Computed values

formula  symmetry  system  method  remark  axial component of the ⁴⁷Ti hyperfine tensor, (A∥ − a_iso)/2 [MHz]
rutile TiO2  P42/mnm, no. 136  substitutional Tc impurity at the Ti site (TcTi), charge -1, spin 1, about D2h symmetry, nucleus: Ti with 6 O at 1.93 to 1.99 Å, 3.58 Å from the atom with the most spin, mean of 4 alike  r2SCAN on HSE06 geometries  hardly checked against measurements for such a metal; the orbital term is left out, and may be large; in a test radical the isotropic part was over 25% off the all-electron value  -0.29
4H-SiC  -  defect pair of a substitutional Ti impurity at the Si site and a native C interstitial (Ti_{Si}–C_{i}), 4H polytype, charge -1, spin 1/2, on the quasi-cubic site of Si, about Cs symmetry, nucleus: Ti with 5 C at 1.91 to 2.09 Å, part of the defect, 1.91 Å from the atom with the most spin  HSE06  transition-metal guests' couplings missed their lab check; the orbital term is left out, and may be large  2.17
MgO  Fm-3m, no. 225  defect pair of a substitutional N impurity at the O site and a substitutional Ti impurity at the Mg site (NO–TiMg), charge 0, spin 1/2, about C4v symmetry, nucleus: Ti with 1 N at 1.89 Å and 5 O at 2.13 to 2.20 Å, part of the defect and with the most spin  PBEsol on HSE06 geometries  transition-metal guests' couplings missed their lab check; the orbital term is left out, and may be large  15.2